Computed values

Crystal & Symmetry & System & Method & Remark & Result \\
\hline
WBa$_{3}$O$_{6}$ & R$\bar{3}$ & under biaxial strain of -0.8% in the (0001) plane & r2SCAN & doubtful & harmonic average of the effective mass of holes over crystal directions 3.669 m0 \\
Sc$_{3}$LuLa$_{4}$O$_{12}$ & P$\bar{1}$ & applied [010]–[100] shear of +1.5% & PBEsol & doubtful & harmonic average of the effective mass of holes over crystal directions 1.103 m0 \\
B$_{3}$Al$_{2}$Sb$_{5}$ & C2 & - & PBE & - & harmonic average of the effective mass of holes over crystal directions 0.177 m0 \\
NaBrF & I4/mmm & at 1.5 GPa & LDA & - & harmonic average of the effective mass of holes over crystal directions 0.947 m0 \\
GeSiO$_{4}$ & C2 & +2.4% [100] uniaxial strain & optB88-vdW & doubtful & harmonic average of the effective mass of holes over crystal directions 1.971 m0 \\
ZrHfO$_{4}$ & Pmmn & applied [100]–[001] shear of +2.25% & PBEsol & doubtful & harmonic average of the effective mass of holes over crystal directions 1.676 m0 \\
MgZnO2 & Cm & - & LDA & - & harmonic average of the effective mass of holes over crystal directions 0.859 m0 \\
In$_{3}$ScO$_{6}$ & R3 & under biaxial strain of +1.6% in the (0001) plane, other dimensions fixed & PBEsol & doubtful & harmonic average of the effective mass of holes over crystal directions 2.133 m0 \\
GeSc$_{2}$Se$_{2}$Te$_{2}$ & I$\bar{4}$m2 & - & r2SCAN & - & harmonic average of the effective mass of holes over crystal directions 0.215 m0 \\
GaAlCdS$_{4}$ & I$\bar{4}$ & under biaxial strain of -2% in the (110) plane & PBEsol & - & harmonic average of the effective mass of holes over crystal directions 0.475 m0; E(ε) − E(0) 4.919 meV/atom; mean in-plane stress (negative in compression) -1.691 GPa \\
BiSc$_{2}$LaO$_{6}$ & R3 & - & PBE & - & harmonic average of the effective mass of holes over crystal directions 7.170 m0 \\
Zn$_{3}$Pb$_{2}$S$_{4}$Se & Imm2 & - & PBE & doubtful & harmonic average of the effective mass of holes over crystal directions 0.518 m0 \\